formula	system	theory	remark	rms EPR linewidth ΔB_rms (whole pattern, In, Ga and H hyperfine structure) [mT]	root-mean-square width of the entire electron spin resonance spectrum arising from indium, gallium and hydrogen hyperfine interactions (neglecting the nucleus that broadens it most) [mT]	normalized participation ratio of the spin density (~170-atom cell)
amorphous form of InGaZnO4	O vacancy (charge +1; the missing O was bonded to 1 In, 1 Ga and 2 Zn; nearest metals Ga at 1.9 Å, Zn at 2.3 Å, In at 2.4 Å, Zn at 2.4 Å and In at 3.6 Å)	r2SCAN meta-GGA	not checked against measurements; a learned potential made the glass; it may ionize in a larger cell; this form is never the stable one in HSE06	97.8	23.1	0.034